Calculations on the etch step (*O)SnF3 + HF(g) → *OH + SnF4(g) (HF breaking the last Sn-O back bond; once the site has reacted with 2 HF; Sn in place of the reacting Si atom; the site also has a dative bond to *OH) on α-cristobalite SiO2(101) surface with 4.9 single silanols/nm² (1.63 nm² cell) with HSE06-D3(BJ)//r2SCAN+rVV10 with a ωB97M-V cluster correction (remark: r2SCAN+rVV10 missed its lab check on barriers) yield a forward barrier from the adsorbed state of 0.93 eV, an energy of the transition state with respect to the infinitely separated reactants of 0.33 eV, an activation energy E_a of the reverse reaction from an intermediate of 0.37 eV and an overall E_a (max. rise from any state to a later one, incl. desorption) of 1.75 eV.

Calculations on the etch step (*Ge)2(*GeH)Ge• + CH3F(g) → (*Ge)2(*GeH)GeF + CH3(g) (the dangling bond taking F from CH3F) on germanium (100) surface in the 2×1 reconstruction with one hydrogen atom at each end of every dimer (1.28 nm² cell) with HSE06-D3(BJ)//r2SCAN+rVV10 with a CCSD(T) cluster correction (remark: this method missed its lab check on barriers; semilocal DFT tends to lower or remove radicals' barriers) yield a forward barrier from the adsorbed state of 1.47 eV, an energy of the transition state with respect to the infinitely separated reactants of 1.26 eV, an energy barrier for the back reaction from the adsorbed product complex of 1.42 eV and an overall E_a (max. rise from any state to a later one, incl. desorption) of 1.47 eV.